Computed values

Crystal, Space group, Case, Method, Remark, Result
Cl_O defect in a-In-Ga-O (In/Ga = 1/5), -, "site average, E_F at the conduction-band edge, referenced to ½Cl2 and ½O2", HISS, a learned potential made the glass; not checked against measurements, energy of formation for charge state +1 2.96 eV
bare hexagonal La2O3(0001), -, "Xe atom (bonded to La of the surface) of reacted XeF2 (split into Xe (on La) and 2 × F (on La)), coverage 0.83 per nm²", r²SCAN on r²SCAN+rVV10 geometries, other products may be lower, ground-state q_Bader(Xe) 0.01 e
single interstitial Ir atom in a-CaMgSi2O6, -, "charge 0 e, most stable site in each amorphous cell, cell-averaged", PBEsol on r²SCAN geometries, not checked against measurements; a learned potential made the glass, solution energy relative to bulk Ir 4.11 eV; solution energy relative to an isolated Ir atom -4.27 eV
a-InGaZnO4 cooled at a rate of 270 × 10¹² K/s, -, "O atom (neighbours Ga at 1.87 Å (which has 4 O), Zn at 2.06 Å (4 O), Ga at 2.18 Å (5 O), In at 2.23 Å (5 O)), quenched structure 5, no defects, broadening of 1 eV, energy axis shifted so the ZnO peak matches experiment", r²SCAN with a full core hole, such values missed their lab check; a learned potential made the glass, O K-edge absorption onset at a cross section of 0.25 Mb 532.31 eV; center of gravity of the O K-edge absorption from 528 to 548 eV 538.29 eV; O K-edge XANES peak energy (peak 1 of 2) 534.3 eV; energy of the 2nd of 2 peaks in the O K-edge XANES 539.4 eV
"bare NiSi(010), in the setting Pnma, whose b is the shortest axis", -, "I atom (bonded to Si of the surface) of reacted HfI4 (split into HfI2 (on Ni and Si), I (on Ni) and I (on Si)), coverage 0.89 per nm²", r²SCAN ΔSCF on r²SCAN+rVV10 geometries, "not checked against measurements; the thin slab distorts; the surface is metastable, as it has a lower form; other products may be lower", "BE(I 3d5/2) + Φ(adsorbate-free surface) − BE(I 3d5/2, I bonded to Hf in HfI4 gas) -2.35 eV; I 3d5/2 BE shift, initial-state part (adsorbate-free surface WF added, reference: I bonded to Hf in gas-phase HfI4) 0.06 eV; I 3d5/2 BE shift due to final-state effects, referenced to I bound to Hf in HfI4 vapor (WF of the adsorbate-free surface added to the BE) -2.41 eV"
"amorphous mixed oxide of indium, gallium and zinc in the atomic proportions 2:3:1", -, hydroxyl's O at interstitial H (charge +1), LAK ΔSCF on r²SCAN geometries, a learned potential made the glass; some sites aren't minima in HSE06; some sites include a lasting rearrangement of the glass, 1σ spread of the O 1s core-level binding-energy shift over 34 sites 0.35 eV
"amorphous mixed oxide of indium, gallium and zinc in the atomic proportions 3:2:1", -, "O atom (bonded to 3 In and 1 Ga; 3.13 Å from the defect) at interstitial H (charge -1; as H on metal; nearest metals In at 1.8 Å, Ga at 2.0 Å, Zn at 2.0 Å, Ga at 2.8 Å and Ga at 3.1 Å)", DFT-r2SCAN, "not checked against measurements; a learned potential made the glass; usually not the lowest form at this charge; without the cell's charged background, about 0.2 eV higher per unit of positive charge; with the core hole its sign may differ", O 1s BE shift (initial state only) vs. mean O BE of the defect-free film 0.41 eV; initial-state ΔBE(O 1s) vs. the same atom without the defect -0.13 eV
baddeleyite-type HfO2, -, "Sn_Hf–La_Hf, charge 0, spin 1/2, about C1 symmetry, nucleus: O with 3 Hf at 2.05 to 2.12 Å, 2.7 Å from the atom with the most spin", PBEsol on HSE06 geometries, -, "isotropic part of the ¹⁷O hyperfine tensor -3.64 MHz; axial component of the ¹⁷O hyperfine tensor, (A∥ − A_iso)/2 -6.08 MHz; ¹⁷O NQCC 0.57 MHz; atomic spin population (Voronoi partitioning) 0.037 electrons"
AlN, -, "Ti_Al–Mg_Al, lowest formation energy configuration for each q", DFT-HSE06, not checked against measurements, "change in defect formation energy at -1.5% volumetric strain under hydrostatic deformation, charge state +1, Fermi level at the VBM 158 meV; change in defect formation energy at +1.5% volumetric strain under hydrostatic deformation, charge state +1, Fermi level at the VBM -156 meV; ΔE_form (-2% biaxial strain, (001) plane, q = +1, E_F at VBM) 313 meV; ΔE_form (+2% biaxial strain, (001) plane, q = +1, E_F at VBM) -326 meV; strain-induced shift in formation energy for the lowest-energy defect orientation, uniaxial stress along [100], -1% strain, q = +1, E_F = E_VBM 50 meV; strain-induced shift in formation energy for the lowest-energy defect orientation, uniaxial stress along [100], +1% strain, q = +1, E_F = E_VBM -58 meV"
reaction RhO(MeCp)* → Rh(MeCp)* + O* on Rh(100), -, -, RPBE//rev-vdW-DF2, "this method puts whole depositions too far uphill; a bond is so stretched that an adsorbate may be little more than its pieces; a ligand is bound by another atom than usual; an adsorbate's ring lies on the surface, and has nearly left its metal", "reaction energy relative to isolated adsorbed species, without coadsorbate interactions -0.08 eV"
quartz-type GeO2, -, "H_i–Y_Ge, charge 0, C1 symmetry, local vibrational mode: the highest of 4, mainly a stretch of O-H", PBEsol at r²SCAN's lattice, -, harmonic wavenumber for a supercell of 72 lattice sites with single-k-point sampling 3069 1/cm
β-Si3N4(0001) with NH2 and NH coverages of 6.0 and 6.0 nm⁻², -, "gain peak (mostly the bend of NH bonded to two Si) in the infrared difference spectrum (after less before, reacting groups only, field normal to the surface, 20 cm-1 line width) of the step N-H* + HfCl4 → N-HfCl3* + HCl, slab model with a cell area of 1.5 nm²", r²SCAN+rVV10, not checked against measurements; the product may have lower forms, infrared intensity per cell of a single line as high as the gain peak 14 km/mol
C, Fd-3m, "Sn on C's site next to interstitial C, charge -2, Cs symmetry, local vibrational mode: the 2nd highest of 6 found about its light atoms", DFT-r2SCAN, "the defect has a further local mode, which wasn't calculated", ν_harm 1652 1/cm; ω_harm (¹²C → ¹³C at the defect's C) 1615 1/cm
hydroxylated alpha-phase Al2O3 (0001) with 15.3 × 10¹⁴ bridging OH groups per cm², -, "C atom (in C7H11NZr; bonded to H, 2 C and Zr; one of 5 alike) of the adsorbed product of the step O-H* + O-Zr(C5H5)(NMe2)2* → (O)2Zr(C5H5)(NMe2)* + HNMe2 (earlier: ZrCp(NMe2)3 binds at O-H and loses NMe2 as HNMe2), at a coverage of 0.73/nm²", r²SCAN on r²SCAN+rVV10 geometries, the product may have lower forms, "ground-state q_Bader(C) -0.25 e; C Bader charge (core-hole state, incl. hole charge) -1.28 e; adsorbate's uptake of Bader electrons in response to core ionisation (overstates the charge transfer) 0.19; highest minus lowest initial-state C 1s core-level shift (CLS) among like atoms 0.13 eV"
SiH2Cl2 on a free-standing MoSe2 monolayer, -, "adsorbed without dissociation, 0.66/nm²", ωB97M-V//r²SCAN+rVV10, not checked against measurements, adsorption energy (negative if bound) -0.40 eV
"amorphous mixed oxide of indium, gallium and zinc in the atomic proportions 1:4:1", -, "Ga atom (neighbours O at 1.81, 1.85 and 1.93 Å; H at 1.57 Å; nearest metal Ga at 3.08 Å; 1.57 Å from the defect) at an O vacancy holding one H (charge -1; as H on metal; the missing O was bonded to 2 Ga and 1 Zn; nearest metals Zn at 1.6 Å, Ga at 1.7 Å, Ga at 1.9 Å, Ga at 3.2 Å and Ga at 3.2 Å)", HSE06 ΔSCF on r²SCAN geometries, "not checked against measurements; a learned potential made the glass; metals trap two of the electrons, and in HSE06 such forms are almost never as stable as charge +1; without the cell's charged background, about 0.2 eV higher per unit of positive charge", Ga 2p core-level binding energy shift relative to the Ga average in the defect-free film -0.42 eV